Calculated properties

HSE06+SOC predicts that p-type carriers in Li₄NH in I4₁/a, tetragonal has a S (600 K, doping 1e+18 cm⁻³) of 816 uV/K, a S (600 K, doping 1e+19 cm⁻³) of 618 uV/K, a S (600 K, doping 1e+20 cm⁻³) of 419 uV/K and a S (600 K, doping 1e+21 cm⁻³) of 223 uV/K.

r2SCAN+SOC gives p-type carriers in tetragonal ZrO₂ a S (600 K, doping 1e+18 cm⁻³) of 856 uV/K, a S (600 K, doping 1e+19 cm⁻³) of 658 uV/K, a S (600 K, doping 1e+20 cm⁻³) of 460 uV/K and a S (600 K, doping 1e+21 cm⁻³) of 266 uV/K.

HSE06+SOC gives negative charge carriers (e⁻) in CaFe2O4-type CaGa₂O₄ a S (600 K, doping 1e+18 cm⁻³) of -437 uV/K, a S (600 K, doping 1e+19 cm⁻³) of -244 uV/K and a S (600 K, doping 1e+20 cm⁻³) of -87 uV/K.

HSE06+SOC predicts that negative charge carriers (e⁻) in AgGaO₂ in Pna2₁, orthorhombic has a S (600 K, doping 1e+18 cm⁻³) of -422 uV/K, a S (600 K, doping 1e+19 cm⁻³) of -230 uV/K and a S (600 K, doping 1e+20 cm⁻³) of -80 uV/K.

HSE06+SOC predicts that electrons in 2H-CuAlO2 in P63/mmc has a S (600 K, doping 1e+18 cm⁻³) of -566 uV/K, a S (600 K, doping 1e+19 cm⁻³) of -369 uV/K, a S (600 K, doping 1e+20 cm⁻³) of -189 uV/K and a S (600 K, doping 1e+21 cm⁻³) of -108 uV/K.

HSE06+SOC predicts that negative charge carriers (e⁻) in NbIrS₄ in Pmn2₁, orthorhombic has a S (600 K, doping 1e+18 cm⁻³) of -683 uV/K, a S (600 K, doping 1e+19 cm⁻³) of -493 uV/K, a S (600 K, doping 1e+20 cm⁻³) of -295 uV/K and a S (600 K, doping 1e+21 cm⁻³) of -106 uV/K.

HSE06+SOC predicts that holes in La2GaN3 in C2/c has a S (600 K, doping 1e+18 cm⁻³) of 678 uV/K, a S (600 K, doping 1e+19 cm⁻³) of 480 uV/K, a S (600 K, doping 1e+20 cm⁻³) of 289 uV/K and a S (600 K, doping 1e+21 cm⁻³) of 128 uV/K.

r2SCAN+SOC gives electrons in Cu2CdGeSeS3 in Cm (remark: The undoped crystal's own electrons and holes change the coefficient by 10 μV/K or more up to 10¹⁸ per cm³ at 900 K, and the second set's often at heavier doping and lower temperature too. Those values hang on the gap, and on giving electrons and holes the same relaxation time. r2SCAN usually makes a gap too narrow. HSE06 gives these bands a gap of 1.40 eV) a S (600 K, doping 1e+18 cm⁻³) of -325 uV/K, a S (600 K, doping 1e+19 cm⁻³) of -153 uV/K and a S (600 K, doping 1e+20 cm⁻³) of -68 uV/K.